reduced-density amorphous InGaZnO4 (ρ = 5.53 g cm⁻³), O atom (neighbours In at 2.03 Å (which has 6 O), In at 2.04 Å (5 O), In at 2.19 Å (5 O)), defect-free, melt-quenched sample 4, broadened by 1 eV, energy scale aligned to the experimental peak of ZnO / LAK with a full core hole on r2SCAN geometries (remark: such values missed their lab check; a learned potential made the glass) / onset of the O K-edge absorption (where the cross-section reaches 0.25 Mb): 530.94 eV / centroid of the O K-edge absorption (over 528 to 548 eV): 538.33 eV / peak energy of the O K-edge absorption (1st of 5 peaks): 532.3 eV / peak energy of the O K-edge absorption (2nd of 5 peaks): 534.2 eV / peak energy of the O K-edge absorption (3rd of 5 peaks): 536.7 eV / peak energy of the O K-edge absorption (4th of 5 peaks): 539.6 eV
amorphous phase of In-Ga-Zn-O with 10:1:1 cation stoichiometry, O atom (neighbours In at 2.01 Å (which has 6 O), In at 2.05 Å (6 O), In at 2.22 Å (5 O)), defect-free, melt-quenched sample 4, broadened by 1 eV, energy scale aligned to the experimental peak of ZnO / LAK with a full core hole on r2SCAN geometries (remark: such values missed their lab check; a learned potential made the glass) / onset of the O K-edge absorption (where the cross-section reaches 0.25 Mb): 531.17 eV / centroid of the O K-edge absorption (over 528 to 548 eV): 538.28 eV / peak energy of the O K-edge absorption (the only peak): 532.9 eV
amorphous In-Ga-Zn oxide (In:Ga:Zn = 1:1:4), mean spectrum of 32 random O atoms, defect-free, 1 eV broadening, energy scale calibrated to ZnO's measured peak / r2SCAN with a full core hole (remark: such values missed their lab check; a learned potential made the glass) / onset of the O K-edge absorption (where the cross-section reaches 0.25 Mb): 532.02 eV / centroid of the O K-edge absorption (over 528 to 548 eV): 538.55 eV / peak energy of the O K-edge absorption (the only peak): 534.8 eV
amorphous In-Ga-Zn oxide (In:Ga:Zn = 2:1:1), O atom (neighbours In at 2.08 Å (which has 6 O), In at 2.15 Å (4 O), In at 2.15 Å (5 O), In at 2.57 Å (5 O); 3.49 Å from the defect) at an O vacancy (charge 0; the missing O was bonded to 4 In; nearest metals In at 1.9 Å, In at 2.2 Å, In at 2.6 Å, In at 2.7 Å and Zn at 3.2 Å), 1 eV broadening, energy scale calibrated to ZnO's measured peak / r2SCAN with a full core hole (remark: such values missed their lab check; a learned potential made the glass) / onset of the O K-edge absorption (where the cross-section reaches 0.25 Mb): 531.27 eV / centroid of the O K-edge absorption (over 528 to 548 eV): 538.43 eV / peak energy of the O K-edge absorption (1st of 3 peaks): 533.5 eV / peak energy of the O K-edge absorption (2nd of 3 peaks): 539.6 eV / peak energy of the O K-edge absorption (3rd of 3 peaks): 545.5 eV
amorphous form of Ga2O3, O atom (neighbours Ga at 1.85 Å (which has 5 O), Ga at 1.85 Å (5 O), Ga at 1.96 Å (5 O)), defect-free, melt-quenched sample 2, broadened by 1 eV, energy scale aligned to the experimental peak of ZnO / r2SCAN with half a core hole (remark: such values missed their lab check; a learned potential made the glass) / onset of the O K-edge absorption (where the cross-section reaches 0.25 Mb): 532.94 eV / centroid of the O K-edge absorption (over 528 to 548 eV): 539.69 eV / peak energy of the O K-edge absorption (1st of 3 peaks): 534.8 eV / peak energy of the O K-edge absorption (2nd of 3 peaks): 539.3 eV / peak energy of the O K-edge absorption (3rd of 3 peaks): 546.6 eV
amorphous phase of In-Ga-Zn-O with 4:1:1 cation stoichiometry, O atom (neighbours Ga at 1.96 Å (which has 4 O), In at 2.11 Å (5 O), In at 2.16 Å (5 O), In at 2.65 Å (6 O); 1.96 Å from the defect) at an O vacancy (charge +2; the missing O was bonded to 3 In and 1 Ga; nearest metals In at 2.2 Å, In at 2.3 Å, In at 2.4 Å, Ga at 2.4 Å and In at 3.1 Å), convolved with a 1 eV broadening function, energies calibrated on the observed peak of ZnO / r2SCAN with half a core hole (remark: such values missed their lab check; a learned potential made the glass) / onset of the O K-edge absorption (where the cross-section reaches 0.25 Mb): 531.51 eV / centroid of the O K-edge absorption (over 528 to 548 eV): 538.53 eV / peak energy of the O K-edge absorption (1st of 3 peaks): 534.1 eV / peak energy of the O K-edge absorption (2nd of 3 peaks): 539.7 eV / peak energy of the O K-edge absorption (3rd of 3 peaks): 545.4 eV
amorphous In-Ga-Zn oxide (In:Ga:Zn = 3:1:2), mean spectrum of 8 random O atoms, defect-free, quenched sample 1, 1 eV broadening, energy scale calibrated to ZnO's measured peak / LAK with a full core hole on r2SCAN geometries (remark: such values missed their lab check; a learned potential made the glass) / onset of the O K-edge absorption (where the cross-section reaches 0.25 Mb): 531.50 eV / centroid of the O K-edge absorption (over 528 to 548 eV): 538.35 eV / peak energy of the O K-edge absorption (the only peak): 533.5 eV
amorphous phase of In-Ga-Zn-O with 2:1:2 cation stoichiometry, O atom (neighbours Ga at 1.78 Å (which has 4 O), Ga at 1.85 Å (4 O), In at 2.16 Å (6 O); 2.92 Å from the defect) at an O vacancy (charge +2; the missing O was bonded to 1 In and 2 Ga; nearest metals Ga at 2.6 Å, In at 2.7 Å, Ga at 2.8 Å, Zn at 3.3 Å and Ga at 3.3 Å), convolved with a 1 eV broadening function, energies calibrated on the observed peak of ZnO / r2SCAN with a full core hole (remark: such values missed their lab check; a learned potential made the glass) / onset of the O K-edge absorption (where the cross-section reaches 0.25 Mb): 532.36 eV / centroid of the O K-edge absorption (over 528 to 548 eV): 538.73 eV / peak energy of the O K-edge absorption (1st of 2 peaks): 534.6 eV / peak energy of the O K-edge absorption (2nd of 2 peaks): 537.7 eV
amorphous phase of In-Ga-Zn-O with 3:1:1 cation stoichiometry, O atom (neighbours Ga at 1.88 Å (which has 4 O), Zn at 2.04 Å (3 O), In at 2.12 Å (5 O), Zn at 2.15 Å (5 O); 2.56 Å from the defect) at an O vacancy (charge 0; the missing O was bonded to 2 In and 2 Zn; nearest metals In at 1.8 Å, Zn at 2.0 Å, Zn at 2.1 Å, In at 2.4 Å and Zn at 3.2 Å), convolved with a 1 eV broadening function, energies calibrated on the observed peak of ZnO / LAK with a full core hole on r2SCAN geometries (remark: such values missed their lab check; a learned potential made the glass) / onset of the O K-edge absorption (where the cross-section reaches 0.25 Mb): 531.93 eV / centroid of the O K-edge absorption (over 528 to 548 eV): 538.41 eV / peak energy of the O K-edge absorption (1st of 2 peaks): 534.5 eV / peak energy of the O K-edge absorption (2nd of 2 peaks): 537.9 eV